Crystal  Symmetry  Theory  Result
Ca$_{3}$PdPt$_{8}$  R3m, #160  DFT (r2SCAN)  interband ε2 (3 eV) 11; interband ε2 (5 eV) 5.6
NbMoAl$_{6}$  P4/mmm, #123  DFT (r2SCAN)  interband ε2 (3 eV) 29; interband ε2 (5 eV) 16
Sr3Mg4Pt4  Immm  DFT (r2SCAN)  interband ε2 (0.5 eV) 57; interband ε2 (0.75 eV) 38; interband ε2 (1 eV) 24; interband ε2 (1.25 eV) 26; interband ε2 (1.5 eV) 23; interband ε2 (2 eV) 14
Sc$_{5}$Rh$_{4}$Pd  P4/mmm, #123  DFT (r2SCAN)  interband ε2 (0.5 eV) 84; interband ε2 (0.75 eV) 46; interband ε2 (1 eV) 25; interband ε2 (1.25 eV) 19; interband ε2 (1.5 eV) 14; interband ε2 (2 eV) 9.3
PdPt$_{2}$B  Imma, #74  DFT (r2SCAN)  interband ε2 (0.5 eV) 58; interband ε2 (0.75 eV) 39; interband ε2 (1 eV) 35; interband ε2 (1.25 eV) 29; interband ε2 (1.5 eV) 26; interband ε2 (2 eV) 19
Heusler Ru$_{2}$NbGa  -  DFT (r2SCAN)  interband ε2 (0.5 eV) 4.2; interband ε2 (0.75 eV) 7.6; interband ε2 (1 eV) 11; interband ε2 (1.25 eV) 13; interband ε2 (1.5 eV) 19; interband ε2 (2 eV) 23
Y$_{2}$AgSi$_{3}$  Imm2, #44  DFT (r2SCAN)  interband ε2 (3 eV) 15; interband ε2 (5 eV) 8.8
LaZrZn2  P4/mmm  DFT (r2SCAN)  interband ε2 (0.5 eV) 40; interband ε2 (0.75 eV) 34; interband ε2 (1 eV) 34; interband ε2 (1.25 eV) 32; interband ε2 (1.5 eV) 29; interband ε2 (2 eV) 18